HSE06@PBE run on SnBiSbS4, sheet (remark: doubtful) finished: electron affinity = 5.1 eV
DFT (PBE) run on Au2O3 (space group Fdd2), (010) surface, 6.5 Å film finished: electron affinity = 6.4 eV
HSE06 hybrid DFT run on B2NP (space group R3m), (11-20) surface, 5.8 Å film finished: electron affinity = 3.9 eV
DFT (PBE) run on BiSb3Se6, freestanding sheet finished: electron affinity = 4.9 eV
DFT (PBEsol) run on SrCdSnH2 (space group P3m1), (11-20)-oriented surface, 7.1 Å thin film finished: electron affinity = 3.7 eV
DFT (PBE) run on TiO2, (100) thin film, thickness of about 9 Å, with substitution of the outermost O by S finished: electron affinity = 6.1 eV
optB88-vdW run on α-GeTe (space group R3m), (11-20)-oriented surface, 12.5 Å thin film finished: electron affinity = 4.0 eV; vs experiment: GeTe (R3m): electron affinity = 4.2 eV (2e+20 carriers per cm³, from Al-Al2O3-GeTe junction, tunnelling)
DFT (PBEsol) run on GeSb2Se2Te2, freestanding sheet (remark: doubtful) finished: electron affinity = 5.4 eV
r2SCAN meta-GGA run on zinc-blende InSb (space group F-43m), (110) surface, 9.4 Å film finished: electron affinity = 3.8 eV; vs experiment: electron affinity = 4.59 eV (single crystal, (110) face, photoelectric threshold minus gap)
DFT-LDA run on SiGeN2O (space group P2_1), (100)-oriented surface, 14.3 Å thin film finished: electron affinity = 3.9 eV
DFT-LDA run on In2SeS (space group Pmn2_1), (100)-oriented surface, 6.1 Å thin film finished: electron affinity = 5.0 eV
DFT (PBE) run on MoSe2, sheet finished: electron affinity = 3.7 eV